Simulation summary

compound; case; functional; remark; result
amorphous InGaZnO4 of low density (5.53 g/cm³); O atom (bonded to 2 In and 2 Zn at 2.04 to 2.10 Å), defect-free, quenched sample 3; r2SCAN with semicore states; "such values missed their lab check; a learned potential made the glass"; quadrupole coupling C_Q of ¹⁷O 4.50 MHz
α-cristobalite SiO2(101) with 4.9 single silanols per nm²; "reaction O-AlCl2* + H2O → O-AlCl(OH)* + HCl (co-reactant's ligand exchange; following O-H* + AlCl3 → O-AlCl2* + HCl; the grafted Al is bonded to one O and one OH of the surface), 1.63 nm² cell"; ωB97M-V//r2SCAN+rVV10; "r2SCAN+rVV10 missed its lab check on barriers; a higher saddle may lie on the way"; "activation barrier (from the adsorbed state) 1.10 eV; transition-state energy (relative to the separated reactants) 0.21 eV; reverse barrier (from the adsorbed products) 0.34 eV; overall barrier (largest rise from any state to a later one, desorption included) 1.11 eV"